Calculated properties

We ran RPBE on boron interfacial diffusion at the coincidence-lattice interface of Rh(111) against Ta-terminated WC-type TaN(0001) (domain-matched at 16:13 surface unit cells, 13.9° twist, TaN carrying strains of 1.5% and 1.5%) (remark: the same calculation in r2SCAN missed its lab check; an idealized interface) and found that its B_i migration barrier, [-101] direction is 1.76 eV and its B_i migration barrier, [1-21] direction is 1.76 eV.